Computed values

- ordered Sn0.5Ge0.5Se0.5Te0.5 (space group Pm), external pressure of 0.5 GPa: rev-vdW-DF2 largest Ge–ligand distance in the first coordination shell 2.798 Å, change in cell volume -1.742 %
- Ca2Mg2HfScGe4 (space group Amm2), +1.6% equibiaxial strain in (001): GGA-PBEsol largest Ge–ligand distance in the first coordination shell 3.066 Å, strain perpendicular to the (001) plane -0.695 %
- PdNiGe2 (space group Pmc2_1), -3% equibiaxial strain in (001): r2SCAN meta-GGA largest Ge–ligand distance in the first coordination shell 2.899 Å, strain perpendicular to the (001) plane 3.966 %
- TiNbGe2Si2 (space group F222), +2% uniaxial strain along [010]: GGA-PBEsol largest Ge–ligand distance in the first coordination shell 2.899 Å, average strain perpendicular to the loading direction -0.187 %
- ordered W0.75Mo0.25Ge0.25Si1.75 (space group Pm), -3% equibiaxial strain in (010): r2SCAN meta-GGA largest Ge–ligand distance in the first coordination shell 2.643 Å, strain perpendicular to the (010) plane 1.047 %
- ordered PtGe0.125Si0.875 (space group Pm), -2% uniaxial deformation along [001]: GGA-PBEsol largest Ge–ligand distance in the first coordination shell 2.886 Å, average strain perpendicular to the loading direction 0.666 %
- SnGeSi (space group Imm2), +2% uniaxial deformation along [100]: r2SCAN meta-GGA largest Ge–ligand distance in the first coordination shell 2.612 Å, average strain perpendicular to the loading direction -0.426 %
- Ge3Si2C7 (space group Cm), +1.2% equibiaxial strain in (100): GGA-PBE largest Ge–ligand distance in the first coordination shell 2.647 Å, strain perpendicular to the (100) plane 0.384 %
- ordered Cs0.5Rb0.5GeCl3 (space group Pm), -1.6% uniaxial deformation along [100]: GGA-PBEsol largest Ge–ligand distance in the first coordination shell 2.340 Å, average strain perpendicular to the loading direction 0.570 %
- Sn4Ge3 (space group C2/m), external pressure of 8 GPa: GGA-PBE largest Ge–ligand distance in the first coordination shell 3.400 Å, change in cell volume -12.18 %
- Pd2GeBi (space group Cm), -0.5% uniaxial deformation along [100]: GGA-PBE largest Ge–ligand distance in the first coordination shell 2.939 Å, average strain perpendicular to the loading direction 0.205 %
- SnGeSi4 (space group P-1), -1% uniaxial deformation along [010]: GGA-PBEsol largest Ge–ligand distance in the first coordination shell 2.632 Å, average strain perpendicular to the loading direction 0.228 %
- CaZrNi4Ge4 (space group C2/m), +0.5% equibiaxial strain in (100): GGA-PBEsol largest Ge–ligand distance in the first coordination shell 2.462 Å, strain perpendicular to the (100) plane -0.567 %
- ordered CoGe0.5Si0.5 (space group P2_1), +1.5% uniaxial deformation along [100]: r2SCAN meta-GGA largest Ge–ligand distance in the first coordination shell 2.831 Å, average strain perpendicular to the loading direction -0.442 %
- ordered Ge0.5Si0.5O2 (space group Cmmm), -1.2% uniaxial deformation along [001]: GGA-PBEsol largest Ge–ligand distance in the first coordination shell 1.932 Å, average strain perpendicular to the loading direction 0.390 %
- PtNi3SiGe3 (space group Pm), -1.6% equibiaxial strain in (001): GGA-PBEsol largest Ge–ligand distance in the first coordination shell 2.764 Å, strain perpendicular to the (001) plane 1.917 %
- ordered Sn0.25Ge0.25Si0.5O2 (space group Immm): r2SCAN meta-GGA largest Ge–ligand distance in the first coordination shell 1.999 Å
- ordered Ge0.2Si0.8 (space group Cm), -1% equibiaxial strain in (100): GGA-PBE largest Ge–ligand distance in the first coordination shell 2.427 Å, strain perpendicular to the (100) plane 0.512 %
- ordered Zr0.5Ti0.5Ge (space group Pmmn), external pressure of 9 GPa: GGA-PBEsol largest Ge–ligand distance in the first coordination shell 2.833 Å, change in cell volume -6.287 %
- ordered Si0.5Ge0.25Sn0.25 (space group Pmm2): GGA-PBEsol largest Ge–ligand distance in the first coordination shell 2.595 Å
- CoNiGeSi (space group Pmm2): GGA-PBEsol largest Ge–ligand distance in the first coordination shell 2.930 Å
- GeSi2N4 (space group Cc), -2.25% equibiaxial strain in (001): GGA-PBEsol largest Ge–ligand distance in the first coordination shell 1.827 Å, strain perpendicular to the (001) plane 1.389 %
- HfGeZr2O8 (space group P1), -1.5% uniaxial strain along [100]: GGA-PBE largest Ge–ligand distance in the first coordination shell 1.949 Å, average strain perpendicular to the loading direction 0.414 %
- HfSn2GeO8 (space group Pmmm), +1.6% equibiaxial strain in (100): GGA-PBEsol largest Ge–ligand distance in the first coordination shell 1.987 Å, strain perpendicular to the (100) plane -1.007 %